Computed values

[r2SCAN+rVV10] amorphous Nb56Ti38Zn6 oxide (remark: a learned potential made the glass): mass density = 4.307 g/cm³, Young's modulus = 83.836 GPa, mean cation coordination number = 5.553, average bond length d_avg = 1.953 Å, energy of formation ΔE_f = -2.949 eV per atom
[r2SCAN+rVV10] glassy (SiO2)0.633(Al2O3)0.13(MgO)0.237 (remark: a learned potential made the glass): electronic contribution to the dielectric constant = 2.42, ε_static = 6.01
[r²SCAN] glassy (Al2O3)0.575(SiO2)0.315(TiO2)0.11 (remark: a learned potential made the glass): per-atom formation energy = -3.077 eV per atom
[r²SCAN] glassy Ge37Te55Se8 (at.%) (remark: a learned potential made the glass): static k value = 23.460
[r2SCAN+rVV10] glassy Ga21Te79 (at.%) (remark: a learned potential made the glass): mass density = 5.510 g/cm³, Young's modulus = 21.985 GPa, CN_avg = 2.745, average bond length d_avg = 2.730 Å, energy of formation ΔE_f = -0.101 eV per atom
[r2SCAN with HSE06's shift] glassy Ge38Sb26Se36 (at.%) (remark: a learned potential made the glass; this method failed a lab check: Tauc gap, between like materials): calculated Tauc-plot optical bandgap = 0.418 eV
[r2SCAN+rVV10] glassy Si0.93Ba0.07O0.96N0.64 (remark: a learned potential made the glass): κ_min (Cahill-Pohl, 300 K) = 1.2 W/m·K, high-temperature limit of the Cahill-Pohl minimum thermal conductivity = 1.5 W/m·K, longitudinal sound speed c_L = 6.97 km s⁻¹, shear sound velocity = 4.02 km s⁻¹
[r2SCAN+rVV10] amorphous Al51Hf24Si16Nb9 oxide (remark: a learned potential made the glass): mass density = 4.889 g/cm³, Young's modulus = 126.187 GPa, mean cation coordination number = 5.023, average bond length d_avg = 1.892 Å, energy of formation ΔE_f = -3.248 eV per atom
[r2SCAN+rVV10] glassy C66Si34 (2.610 g/cm3) (remark: a learned potential made the glass): phonon heat capacity C_v(100 K) in the harmonic approximation = 0.176 kJ/(kg K), phonon heat capacity C_v(150 K) in the harmonic approximation = 0.341 kJ/(kg K), phonon heat capacity C_v(200 K) in the harmonic approximation = 0.498 kJ/(kg K), phonon heat capacity C_v(250 K) in the harmonic approximation = 0.637 kJ/(kg K), phonon heat capacity C_v(300 K) in the harmonic approximation = 0.755 kJ/(kg K), phonon heat capacity C_v(400 K) in the harmonic approximation = 0.936 kJ/(kg K)
[r²SCAN] amorphous Al2O3, Ni on Al's site, mean over sites (remark: the same calculation in HSE06 failed its lab check; a learned potential made the glass): (+/0) thermodynamic transition level above the valence band edge = 0.07 eV, (0/-) thermodynamic transition level above the valence band edge = 1.24 eV, (-/2-) thermodynamic transition level above the valence band edge = 4.32 eV
[r2SCAN+rVV10] glassy Sn6Se94 (at.%) (remark: a learned potential made the glass; this method failed its lab check; its conductivities tend to be low): AF thermal conductivity at 100 K = 0.119 W/m·K, AF thermal conductivity at 150 K = 0.124 W/m·K, AF thermal conductivity at 200 K = 0.126 W/m·K, AF thermal conductivity at 250 K = 0.127 W/m·K, AF thermal conductivity at 400 K = 0.128 W/m·K, AF thermal conductivity at 500 K = 0.129 W/m·K
[r2SCAN+rVV10] amorphous Al75Sr15La10 oxynitride with 36% N (remark: a learned potential made the glass; this method failed its lab check; its conductivities tend to be low): AF thermal conductivity at 600 K = 1.15 W/m·K
[r²SCAN] glassy Si0.7Y0.3ON0.56 (remark: a learned potential made the glass): static k value = 9.960
[r²SCAN] glassy (Al2O3)0.333(CaO)0.667 (remark: a learned potential made the glass): static k value = 10.746
[r2SCAN+rVV10] glassy Si0.56Mg0.44O1.12N0.3 (remark: a learned potential made the glass): electronic contribution to the dielectric constant = 2.83, ε_static = 8.03
[r2SCAN+rVV10] glassy (ZnO)0.701(Ga2O3)0.188(Al2O3)0.11 (remark: a learned potential made the glass): electronic contribution to the dielectric constant = 3.62, ε_static = 11.5
[HSE06] amorphous HfO2, Br on O's site, mean over sites (remark: this method missed its lab check; a learned potential made the glass; only 1 of 6 sites gave a value): vertical defect level above E_v, charge state 0 to +1 = 3.69 eV, vertical defect level below E_c, charge state 0 to +1 = 1.92 eV, vertical defect level above E_v, charge state 0 to -1 = 5.75 eV, vertical defect level below E_c, charge state 0 to -1 = -0.14 eV
[HSE06] glassy O60Zn20Sn20, Li incorporated on the Zn site (remark: this method failed its lab check; a learned potential made the glass): σ[ε(0/-1)] over sites, level referenced to the VBM = 0.31 eV
[r2SCAN+rVV10] glassy (TiO2)0.81(La2O3)0.19 (remark: a learned potential made the glass): mass density = 4.928 g/cm³, Young's modulus = 107.873 GPa, mean cation coordination number = 6.481, average bond length d_avg = 2.187 Å, energy of formation ΔE_f = -3.514 eV per atom
[r2SCAN+rVV10] glassy Si42Se58 (at.%) (remark: a learned potential made the glass): phonon heat capacity C_v(100 K) in the harmonic approximation = 0.228 kJ/(kg K), phonon heat capacity C_v(150 K) in the harmonic approximation = 0.291 kJ/(kg K), phonon heat capacity C_v(200 K) in the harmonic approximation = 0.333 kJ/(kg K), phonon heat capacity C_v(250 K) in the harmonic approximation = 0.361 kJ/(kg K), phonon heat capacity C_v(300 K) in the harmonic approximation = 0.379 kJ/(kg K), phonon heat capacity C_v(400 K) in the harmonic approximation = 0.400 kJ/(kg K)
[HSE06] amorphous La2O3, H on O's site, mean over sites (remark: this method missed its lab check; a learned potential made the glass): vertical defect level above E_v, charge state 0 to +1 = 3.23 eV, vertical defect level below E_c, charge state 0 to +1 = 1.54 eV
[r2SCAN+rVV10] glassy (SiO2)0.436(Al2O3)0.212(HfO2)0.352 (remark: a learned potential made the glass): electronic contribution to the dielectric constant = 2.98, ε_static = 9.43
[r²SCAN] glassy Si0.58Y0.29Ta0.13O1.59N0.22 (remark: a learned potential made the glass): per-atom formation energy = -2.912 eV per atom
[HSE06] amorphous CaMgSi2O6, Cr on Mg's site, mean over sites (remark: this method missed its lab check; a learned potential made the glass; HSE06 spreads holes too much in silica; only 3 of 6 sites gave a value; often inside a band): vertical defect level above E_v, charge state +1 to +2 = -0.76 eV, vertical defect level below E_c, charge state +1 to +2 = 6.50 eV